First-principles data

formula  symmetry  theory  net spin moment [μB per atom]
Co4Pt  Immm  LDA  1.40
L10 NiPd  -  OFR2  0.56